Calculated properties

## decomposition of adsorbed CHC to adsorbed CH and adsorbed atomic carbon over the Ni-terminated (100) surface of δ-Ni$_2$Si (lattice constants b < a < c)
rev-vdW-DF2 results
r‡(C–C), breaking bond: 2.15 angstrom
TS imaginary mode frequency with a frozen slab (absolute value): 300 cm⁻¹
Bader charge on the adsorbate in the transition state (net): -1.52 e
E$_{ZPE}$(TS) − E$_{ZPE}$(IS): -0.06 eV

## step with initial state cyclo[C(CH$_2$CH$_3$)(O)CHCCHCHCH]* and final state CH$_3$CH$_2$C(O)CHCCHCHCH* on Ru (0001)
rev-vdW-DF2 results
r‡(C–C), breaking bond: 1.93 angstrom
TS imaginary mode frequency with a frozen slab (absolute value): 481 cm⁻¹
Bader charge on the adsorbate in the transition state (net): -1.12 e
E$_{ZPE}$(TS) − E$_{ZPE}$(IS): -0.13 eV

## reaction CHCC* → CH* + C2* on Mo/Si-terminated tetragonal MoSi2(110)
rev-vdW-DF2 results
remark: the saddle has no imaginary mode on a rigid slab; a much lower path may exist
r‡(C–C), breaking bond: 1.61 angstrom
Bader charge on the adsorbate in the transition state (net): -2.86 e
E$_{ZPE}$(TS) − E$_{ZPE}$(IS): -0.07 eV

## CHCHCHCHCH* → CHCHCH* + C$_2$H$_2$* on Al/Rh-terminated RhAl(110)
rev-vdW-DF2 results
r‡(C–C), breaking bond: 1.92 angstrom
TS imaginary mode frequency with a frozen slab (absolute value): 394 cm⁻¹
Bader charge on the adsorbate in the transition state (net): -2.04 e
E$_{ZPE}$(TS) − E$_{ZPE}$(IS): -0.08 eV

## scission of surface-bound CH$_2$C into surface-bound CH$_2$ and a carbon adatom on the Al/Co termination of CoAl(110)
rev-vdW-DF2 results
r‡(C–C), breaking bond: 2.20 angstrom
TS imaginary mode frequency with a frozen slab (absolute value): 254 cm⁻¹
Bader charge on the adsorbate in the transition state (net): -1.73 e
E$_{ZPE}$(TS) − E$_{ZPE}$(IS): -0.08 eV

## dissociation of adsorbed CCCC into 2 adsorbed C2 on the Si-terminated TaSi$_2$(10$\bar{1}$2) surface
rev-vdW-DF2 results
r‡(C–C), breaking bond: 2.32 angstrom
TS imaginary mode frequency with a frozen slab (absolute value): 324 cm⁻¹
Bader charge on the adsorbate in the transition state (net): -4.38 e
E$_{ZPE}$(TS) − E$_{ZPE}$(IS): -0.08 eV

## the reaction C2H6* → 2 CH3* on Al/Ir-terminated IrAl(110)
rev-vdW-DF2 results
r‡(C–C), breaking bond: 1.98 angstrom
TS imaginary mode frequency with a frozen slab (absolute value): 678 cm⁻¹
Bader charge on the adsorbate in the transition state (net): -0.10 e
E$_{ZPE}$(TS) − E$_{ZPE}$(IS): -0.07 eV

## C$_2$H$_2$* → 2 CH* on Hf/N-terminated HfN(100)
rev-vdW-DF2 results
remark: the program warned about an electronic state
r‡(C–C), breaking bond: 2.35 angstrom
TS imaginary mode frequency with a frozen slab (absolute value): 340 cm⁻¹
Bader charge on the adsorbate in the transition state (net): -1.20 e
E$_{ZPE}$(TS) − E$_{ZPE}$(IS): -0.07 eV